Simulation summary

Compound & System & Method & Remark & Result \\
\hline
Hf$_{0.5}$Zr$_{0.5}$O$_{2}$ (orthorhombic, (100) orientation) on SiO$_{2}$ (amorphous) & Zr atom (bonded to 2 F at 2.04 to 2.15 Å and 5 O at 2.04 to 2.16 Å; bonded to the added F; 1.6 Å into the orthorhombic Hf0.5Zr0.5O2 from the interface) at an O vacancy with added 2 F (charge 0; 0.7 Å into the orthorhombic Hf0.5Zr0.5O2 from the interface) in a stack & r²SCAN ΔSCF on HSE06 geometries & atoms' shifts narrowly missed their lab check; one small model of the interface; the alloy is an ordered stand-in & Zr 3d binding energy shift with respect to the same atom without the defect 0.59 eV \\
a-ZrO$_{2}$/a-SiO$_{2}$ stack & Zr atom (bonded to 1 H at 1.81 Å and 5 O at 2.06 to 2.31 Å; bonded to the added H; 1.0 Å into the amorphous ZrO2 from the interface) at interstitial H (charge -1; 0.4 Å into the amorphous SiO2 from the interface) in a stack & PBEsol ΔSCF on HSE06 geometries & atoms' shifts narrowly missed their lab check; one small model of the interface; includes a wider rearrangement of the stack & Zr 3d core-level shift with respect to the mean binding energy in the interior of a-ZrO$_{2}$ without the defect -0.36 eV; initial-state component of the Zr 3d binding-energy shift, referenced to the average peak position inside the pristine a-ZrO$_{2}$ -0.42 eV; final-state contribution to the Zr 3d core-level shift relative to the mean line inside defect-free amorphous ZrO$_{2}$ 0.06 eV \\
monoclinic zirconium dioxide & (Al$_\text{Zr}$–C$_\text{O}$) defect complex, charge +1, on the O site with 3 Zr at 2.05 to 2.16 Å, atom: Zr with 6 O at 2.05 to 2.31 Å and 1 C at 2.39 Å, 2.2 Å from the defect & r²SCAN ΔSCF & such values missed their lab check, which had only other elements & change in zirconium 3d binding energy from its perfect-crystal value -0.57 eV; initial-state Zr 3d binding-energy shift with respect to the pristine crystal -0.27 eV; screening contribution to the Zr 3d binding-energy shift with respect to the pristine crystal -0.30 eV \\